Computed values

Crystal & Case & Theory & Remark & Result \\
\hline
La,Ta-codoped polar orthorhombic HfO2 (Pca2₁) with 6.25% La and 6.25% Ta on the cation sites & (001) thin film under -2% epitaxial strain, equal biaxial, one Hf28La2Ta2O64 SQS supercell, single-domain, Cartesian 1 along the longest lattice vector of the polar cell, 3 along +P with fluorite as the zero of polarization & DFT (PBEsol) & not checked against measurements & elastic constant C44 89 GPa; elastic constant C55 93 GPa; elastic constant C66 139 GPa \\
gaseous H2O2 & N2 bath gas at 100 Pa, reactant at 10 Pa & unimolecular rate theory on CCSD(T)//PBE0-D3(BJ) & the same calculation in ωB97M-V missed its lab check on main-group rates; faster routes may be missing & log10 of an upper bound on the total one-step unimolecular decomposition rate in s⁻¹ (100 °C) -17.2; log10 of an upper bound on the total one-step unimolecular decomposition rate in s⁻¹ (200 °C) -11.5; log10 of an upper bound on the total one-step unimolecular decomposition rate in s⁻¹ (300 °C) -7.8; log10 of an upper bound on the total one-step unimolecular decomposition rate in s⁻¹ (400 °C) -5.2; temperature at which an upper bound on the total one-step unimolecular decomposition rate reaches 0.01 s⁻¹ 585 °C \\
reaction Mo((CH3)3CNH)((CH3)3CN)(NH3)* → Mo((CH3)3CN)(NH3)* + (CH3)3CNH* on Mo/N-terminated β-Mo2N(001) & - & RPBE//rev-vdW-DF2 & the program warned about an electronic state & activation barrier from the adsorbed reactant 1.14 eV \\
am-In2O3 & In atom (neighbours O at 2.09, 2.13, 2.21, 2.22 and 2.40 Å; H at 2.00 Å; nearest metal In at 3.35 Å; 2.0 Å from the defect) at interstitial H (charge -1; as H on metal; nearest metals In at 2.0 Å, In at 2.0 Å, In at 2.6 Å, In at 2.8 Å and In at 3.4 Å) & LAK on r2SCAN geometries & such values missed their lab check, which had only other elements; a learned potential made the glass; usually not the lowest form at this charge & quadrupole coupling C_Q of ¹¹⁵In 239 MHz; field-gradient asymmetry η 0.43 \\
MeCpH adsorbed on Al/Sc-terminated Al3Sc(111) & MeCpH: 1-methylcyclopentadiene & RPBE//rev-vdW-DF2 & the same calculation in rev-vdW-DF2 missed its lab check & adsorption energy (negative if bound) -0.01 eV; formation energy (against CH4(g) and H2(g)) 7.12 eV \\
the gas-phase dissociative ionization e⁻ + MoO(NH2)2 → Mo(NH2)2 + O⁺ + 2 e⁻ & - & PBE0-D3(BJ)//ωB97X-D3(BJ) & not checked against measurements; a ground state's spin is unsure & thermochemical threshold energy at 0 K 20.04 eV \\
TiN (100), bare & tetrakis(dimethylamido)hafnium adsorbed on a full inhibitor layer of butanethiol (bound by BuSH → C4H9S* + ½ H2; 5.6 per nm²), less one molecule per cell,, slab cell with a surface area of 1.78 nm² & r2SCAN+rVV10 & its electronic state is in doubt; the reference layer relaxed to a lower form & shortest distance from the molecule's N to an inhibitor's H 2.58 Å; height of the precursor's Hf above the undisturbed layer's top heavy atom 3.2 Å; net Bader charge of the adsorbed molecule 0.02 e \\
aqueous oxidation of the Si-Si bond of Si(OSiH3)(SiH3)2-SiH3 (a cluster model of silicon under its native oxide) by H2O2 & stepwise oxidation mechanism, 3 additional explicit waters, etchant concentration 1 mol/L & ωB97M-V/SMD//B3LYP-D4 & this method missed its lab check & Gibbs energy of the reactant complex relative to the separated reactants (25 °C) 30.3 kJ/mol; Gibbs energy of the intermediate relative to the separated reactants (adduct, 25 °C) 84.0 kJ/mol; Gibbs energy of the second transition state relative to the separated reactants (Si-O forms, Si-Si breaks, O-O breaks and H transfer, 25 °C) 109.9 kJ/mol; Gibbs energy of the product complex relative to the separated reactants (25 °C) -489.6 kJ/mol \\
α-aluminum(III) oxide & H_{i}–O_{i} complex, charge 0, spin 1/2, about C1 symmetry, nucleus: Al with 6 O at 1.84 to 2.06 Å, 1.89 Å from the atom with the most spin & HSE06 hybrid DFT & this charge is never the stable one; the isotropic part lacks core polarization & principal ²⁷Al hyperfine value (smallest in size) -11.3 MHz; principal ²⁷Al hyperfine value (middle in size) -13.4 MHz; principal ²⁷Al hyperfine value (largest in size) -14.0 MHz \\
SiCl4 over Pt(111) partly covered by a (2×2) O adlayer of one-quarter monolayer in fcc threefold hollows & molecular adsorption, coverage 0.94 nm⁻² & r2SCAN+rVV10 & partly dissociated, with a bond stretched by over 18%; at best metastable, as a reacted form is lower in r2SCAN+rVV10; a bond of the surface opens & shortest bond from adsorbate Si to surface Pt 2.51 Å; shortest bond from adsorbate Cl to surface Pt 2.37 Å; shortest bond from adsorbate Si to surface O 1.73 Å; largest change in Si-Cl bond length on adsorption 0.380 Å \\
reaction Ir(cyclo[CH2CH2CHCHCH2CHCHCH])(EtCp)* → Ir(EtCp)* + cyclo[CH2CH2CHCHCH2CHCHCH]* on Al/Ir-terminated IrAl(110) & - & rev-vdW-DF2 & this method puts whole depositions too far uphill & reaction energy (each species adsorbed separately) -0.29 eV \\
bare Ru(0001) & reaction Ru(EtCp)(NC4H4) → C11H12NRu* + H* (by C-H scission; Ru(EtCp)(NC4H4) = (ethylcyclopentadienyl)(pyrrolyl)ruthenium) at a full inhibitor layer of acetylacetone (enol) (bound by Hacac → C5H7O2* + ½ H2; 2.5 per nm²), 1.57 nm² cell, gas at 10 Pa & transition-state theory on rev-vdW-DF2//r2SCAN+rVV10 & not checked against measurements; a spectator ligand has slipped on or left its metal; an unconfirmed saddle; other bonds change too; the inhibitors move aside, over an unknown barrier; the top may be a constrained point on the way into the layer; with estimated vibrations & Arrhenius activation energy of the reaction from the adsorbed state (250 °C) 1.87 eV; log10 of the rate constant of the reaction from the adsorbed state in s⁻¹ (250 °C) -5.4; log10 of the reverse rate constant in s⁻¹ (250 °C) 8.7; log10 of the reaction probability per collision (250 °C) -16.5 \\